First-principles data

crystal & symmetry & case & method & remark & result \\
\hline
MoPtPd (010) surface & Imm2, #44 & slab thickness = 9.8 Å & DFT-r2SCAN & - & density of states within about 0.2 eV of the Fermi level 0.893 states/eV per atom \\
Pt3PdNi7 & P1, #1 & V(Pt)× (site 2 of 3), 33-atom simulation cell & DFT-r2SCAN & - & density of states within about 0.4 eV of the Fermi level 1.007 states/eV per atom; spin polarisation near the Fermi level -68.14 %; net spin moment of the cell 21.2 μB; largest spin moment on one atom 0.965 μB \\
HfVSnS6 & Cm & sheet, 1 layer & HSEsol & - & magnetic moment 0.1 μB/atom \\
Pb3SnSSe3 & P1, #1 & Se(Sn)×, 32-atom simulation cell, with respect to the elemental phases & MACE-MPA-0 (machine-learned potential) & - & formation energy 1.7 eV \\
Au3AgSn2 & Cmcm, #63 & - & HSE12s & - & density of states within about 0.4 eV of the Fermi level 0.325 states/eV per atom \\
K2NiF6 (111) surface & Fm-3m, #225 & slab thickness = 14.0 Å & DFT (LDA) & - & surface energy 0.3 J/m2 \\
Zr6C2N3O & C2/m, #12 & - & DFT-HSE06 & - & calculated band gap 0.0 eV \\
InSb & - & (110)-oriented slab, ≈8 Å thick, Sb → As substitution at the outermost Sb sites & DFT-HSE06 & doubtful: this k-mesh is coarse for a metal & work function 4.9 eV \\